DFT results

## H_i near the a-La2O3/a-HfO2 interface, site in a-HfO2 at 2.6 Å from interface no. 1, bound to 1 O in the +1 state and to 1 Hf plus 2 La in the -1 state
DFT-HSE06 results
remark: one site in one model; shallow levels aren't counted; its depth differs with its charge
preferred charge state for a Fermi level at the valence band top of amorphous La2O3: 1 e
stable charge q with the Fermi energy at the amorphous La2O3 conduction-band edge: -1 e